DFT (r2SCAN) run on VTiLa2N5 in Cmc21 finished: valence-band separation E_v1 − E_v2 = 0.33 eV
DFT (r2SCAN) run on MgGeO3 in Pmma finished: valence-band separation E_v1 − E_v2 = 0.61 eV
DFT (r2SCAN) run on La5AlSi2O13 in Pm finished: valence-band separation E_v1 − E_v2 = 0.26 eV
DFT (r2SCAN) run on NbLaNaKO5 in P4/nmm finished: valence-band separation E_v1 − E_v2 = 0.00 eV
r²SCAN+rVV10 run on ZrAg2Rb2SeS3 in P1 finished: valence-band separation E_v1 − E_v2 = 0.14 eV
r²SCAN+rVV10 run on ThIn2Br6 in C2/c finished: valence-band separation E_v1 − E_v2 = 0.01 eV
r²SCAN+rVV10 run on NH4NaSO4·2H2O in P212121 finished: valence-band separation E_v1 − E_v2 = 0.00 eV
r²SCAN+rVV10 run on Cd2SbBr in I-42d finished: valence-band separation E_v1 − E_v2 = 0.00 eV
DFT (r2SCAN) run on AlSbO4 in Cmmm finished: valence-band separation E_v1 − E_v2 = 0.60 eV
r²SCAN+rVV10 run on H2BOF3 in P21/c finished: valence-band separation E_v1 − E_v2 = 0.00 eV
DFT (r2SCAN) run on scheelite-type Mo2TmNaO8 in I-4 finished: valence-band separation E_v1 − E_v2 = 0.00 eV
r²SCAN+rVV10 run on K2SeI6 in I4/m finished: valence-band separation E_v1 − E_v2 = 0.00 eV
r²SCAN+rVV10 run on BiCaBaH in P4/nmm finished: valence-band separation E_v1 − E_v2 = 0.00 eV
DFT (r2SCAN) run on K2Ca2C3O9 in R3 finished: valence-band separation E_v1 − E_v2 = 0.01 eV
r²SCAN+rVV10 run on HfInAgTe3 in Cmcm finished: valence-band separation E_v1 − E_v2 = 0.04 eV
r²SCAN+rVV10 run on VF5 in P21 finished: valence-band separation E_v1 − E_v2 = 0.00 eV